GeNa (P2$_{1}$/c) | r²SCAN | energy spacing of the two uppermost valence bands 0.00 eV
K2SrMnCl6 (P21/c) | r²SCAN+U+rVV10 | average net Bader charge per K atom 0.87 e | average net Bader charge per Sr atom 1.61 e | average net Bader charge per Mn atom 1.47 e | average net Bader charge per Cl atom -0.80 e
KO$_{12}$Pu$_{3}$Rb$_{2}$ (R$\bar{3}$m) | r²SCAN | shortest Pu–O bond length 1.79 Å | shortest Rb–O bond length 2.90 Å | shortest K–O bond length 2.92 Å
Au$_{2}$Ga$_{2}$MgZn$_{2}$ (C2/m) | r²SCAN | average Bader volume per Mg atom 5.9 Å³ | average Bader volume per Au atom 25.4 Å³ | average Bader volume per Zn atom 14.8 Å³ | average Bader volume per Ga atom 17.1 Å³